## SiO2 (amorphous, dried, strained and exposed Si, free OH: 1.4/nm²), C atom (in C3H5O2; bonded to 2 H and 2 C) of reacted EtCOOH (split into C3H5O2 (on Si) and H (on O)), surface concentration Γ = 0.69 nm⁻²
r²SCAN+rVV10 results
remark: one small patch, and a learned potential made the glass; the surface is metastable, as it has a lower form; other products may be lower
bond length C-H: 1.09 Å
shortest bond length C-C: 1.50 Å
longest bond length C-C: 1.53 Å
height above the adsorbate-free surface's top heavy atom: 2.4 Å

## chlorine-passivated Si(100)-2×1 surface with a single Cl on every dimer atom, C atom (bonded to 2 H, N and C) of intact adsorbed BuNH2, surface concentration Γ = 0.85 nm⁻²
r²SCAN+rVV10 results
bond length C-H: 1.09 Å
bond length C-N: 1.50 Å
bond length C-C: 1.52 Å
height above the adsorbate-free surface's top heavy atom: 1.0 Å